Calculated properties

With r2SCAN+rVV10, we obtain for a free-standing (110) film of 3 cation layers cut from cubic (fluorite, Fm-3m) CeO2 (bare) (remark: not checked against measurements; the k-mesh can miss a band edge) a depth of the bulk conduction band minimum below the mean vacuum level of the two faces of 3.12 eV.
With r2SCAN+rVV10, we obtain for a free-standing (001) slab of monoclinic (P21/c) HfO₂ with 6 cation layers (with 1 × (O replaced by NH) on each face per 26 Å² cell) (remark: not checked against measurements; sensitive to the arrangement of H; the k-mesh can miss a band edge) a depth of the bulk conduction band minimum below the mean vacuum level of the two faces of 2.21 eV.
Calculations on a substrate-free (001) film of beta-Ga₂O₃ (C2/m) made up of 6 cationic layers (indexed on a 12.2 × 3.0 × 5.8 Å cell, 2×1 cell, with 1 × (O added as a peroxide) on each face per 37 Å² cell) with r2SCAN+rVV10 (remark: not checked against measurements; the k-mesh can miss a band edge) yield a depth of the bulk conduction band minimum below the mean vacuum level of the two faces of 4.96 eV.
With r2SCAN+rVV10, we obtain for a free-standing (1̄11) slab of monoclinic (P21/c) Hf₀.₅Zr₀.₅O₂ with 5 cation layers (Hf and Zr in alternate planes, with 1 H2O taken up on each face per 44 Å² cell) (remark: not checked against measurements; sensitive to the arrangement of H; the k-mesh can miss a band edge) an electron affinity from the bulk band edge for the surface with the higher vacuum level of 2.75 eV and a bulk-based EA of the surface with the lower E_vac of 2.18 eV.